Computed values

At the r2SCAN level, the (101) surface of ThCuPO (P4/nmm) (10.5 Å thick film) shows a density of states N(E) averaged over approximately E<sub>F</sub> ± 0.2 eV of 0.073 states/eV per atom. At the r2SCAN level, the (100) surface of Ca<sub>2</sub>Pd<sub>2</sub>Ga (C2/c) (9.5 Å thick film) shows a density of states N(E) averaged over approximately E<sub>F</sub> ± 0.2 eV of 0.456 states/eV per atom. According to HSE06, ordered Mn<sub>2</sub>Ga<sub>0.5</sub>Al<sub>0.5</sub> (Cmmm) has a density of states N(E) averaged over approximately E<sub>F</sub> ± 0.2 eV of 0.658 states/eV per atom. At the r2SCAN level, the (010) surface of Ta<sub>5</sub>Cr (Cmmm) (13.6 Å thick film) shows a density of states N(E) averaged over approximately E<sub>F</sub> ± 0.2 eV of 1.193 states/eV per atom. At the PBEsol level, Ag3Te2 (P-421m) shows a density of states N(E) averaged over approximately E<sub>F</sub> ± 0.2 eV of 0.723 states/eV per atom. At the PBEsol level, the (10-11) surface of La<sub>2</sub>Pd<sub>6</sub>Sn (P-3m1) (3.9 Å thick film) shows a density of states N(E) averaged over approximately E<sub>F</sub> ± 0.2 eV of 0.430 states/eV per atom. According to LDA, the (110) surface of Mg<sub>2</sub>Sc<sub>3</sub>Cu (P4/mmm) (6.9 Å thick film) (remark: doubtful) has a density of states N(E) averaged over approximately E<sub>F</sub> ± 0.2 eV of 1.280 states/eV per atom. According to HSE06, the (100) surface of MnB (Cmcm) (4.4 Å thick film) has a density of states N(E) averaged over approximately E<sub>F</sub> ± 0.2 eV of 0.268 states/eV per atom, an electron spin polarization in an energy window around E<sub>F</sub> of -15.34 % and a highest spin magnetic moment among all atomic sites of 3.772 μB.